Computed values

Formula & Symmetry & System & Theory & Work function [eV] \\
\hline
PtIn & C2/m & (51-1) surface & DFT-r2SCAN & 4.57 \\
CaPt2Al2 & I4/mmm & (105) surface & DFT-r2SCAN & 3.63 \\
Mn5 Si1 (11-2) surface & No. 12 & - & DFT-r2SCAN & 4.54 \\
N2 W1 Zn1 (11-20) surface & No. 160 & - & DFT-r2SCAN & 4.19 \\
Al1 Hf2 Mg1 N4 (110) surface & No. 123 & - & DFT-r2SCAN & 2.09 \\
Ca2 Pb3 Sr3 (10-12) surface & No. 193 & - & DFT-r2SCAN & 3.11 \\
MoRe2Al & Fm-3m & (110) surface & DFT-r2SCAN & 4.93 \\
Co5 Ta1 (102) surface & No. 59 & - & DFT-r2SCAN & 4.86 \\
TiW3C4 & R-3m & (10-17) surface & DFT-r2SCAN & 4.19 \\
LiPtSb2 & P-3m1 & (0001) surface & DFT-r2SCAN & 2.98 \\
Zr5Ir3Au7 & Cm & (010) surface & DFT-r2SCAN & 4.43 \\
Ba3 Pd2 (02-21) surface & No. 148 & - & DFT-r2SCAN & 2.15 \\
Nb3 S4 (011) surface & No. 58 & - & r²SCAN+rVV10 & 4.64 \\
Ca1 Rh3 Zn2 (21-32) surface & No. 191 & - & DFT-PBEsol & 4.26 \\
Ge1 Lu1 Ni1 (100) surface & No. 62 & spin-restricted & DFT-r2SCAN & 2.68 \\
Ta3NbSi2 & Fmm2 & (110) surface & DFT-r2SCAN & 4.03 \\
Al2 Co2 Te5 (0001) surface & No. 194 & - & r²SCAN+rVV10 & 3.85 \\
Mn1 Nb1 (111) surface & No. 221 & spin-restricted & DFT-r2SCAN & 3.74 \\
D022 NbNi$_{3}$ (110) surface & - & spin-restricted & DFT-r2SCAN & 4.58 \\
Ta5B6 & Cmmm & (131) surface & DFT-r2SCAN & 4.37 \\
Al3 Ti2 (11-2) surface & No. 12 & - & DFT-PBEsol & 4.41 \\
Al1 Pt1 Si1 (310) surface & No. 64 & - & DFT-r2SCAN & 4.68 \\
Ca1 Lu1 Si2 (10-2) surface & No. 11 & - & DFT-r2SCAN & 3.50 \\
MgSiB2 & P42/mmc & (201) surface & DFT-r2SCAN & 3.64 \\
Ac3 B1 C2 N1 (010) surface & No. 63 & - & DFT-r2SCAN & 1.79 \\
Mo3As & P4/nmm & (001) surface & DFT-r2SCAN & 4.65 \\
Ir1 O1 Sc3 (110) surface & No. 63 & - & DFT-r2SCAN & 3.33 \\
Ni2 S1 Y2 (0001) surface & No. 166 & - & DFT-PBEsol & 4.54 \\
As2 Ba1 Ir1 (001) surface & No. 12 & - & DFT-r2SCAN & 3.33 \\
B4 Ge1 Hf3 (0001) surface & No. 187 & - & DFT-PBEsol & 5.05 \\
Au1 N1 Nb1 Ta1 (010) surface & No. 63 & - & DFT-r2SCAN & 4.75 \\
La1 N5 Nb1 Ti3 (103) surface & No. 59 & - & DFT-PBEsol & 2.85 \\